{"compound": "AlMoFe", "space_group": "P3̄m1, No. 164", "method": "LDA", "remark": "not the ground state; doubtful: it includes the strain energy of another functional's geometry", "formation energy referenced to the P3̄m1 phases of Fe₂Al and Mo₂Al [meV atom⁻¹]": 103.3}